Q: What does r2SCAN on HSE06 geometries give for a defect pair of a molybdenum dopant on an indium site and a gallium dopant on an indium site in bixbyite In2O3 [Ia-3] (charge +1, spin 1, on the In site with 6 O at a mean 2.18 Å and the In site with 6 O at a mean 2.19 Å, about C1 symmetry, nucleus: In with 6 O at 2.13 to 2.26 Å, 3.38 Å from the atom with the most spin)?
A: The C_Q(¹¹⁵In) is 122 MHz and the net unpaired spin inside the atomic Voronoi polyhedron is 0.011 electrons.